Simulation summary

r²SCAN predicts that tantalum at the Σ3 (112)[1-10] symmetric tilt grain boundary in fcc iridium (replacing the most tightly squeezed iridium atom, one solute atom for every 0.72 nm²) (remark: this method missed its lab check) has an impurity segregation energy with respect to the substitutional position in bulk Ir (negative = attractive) of 0.18 eV.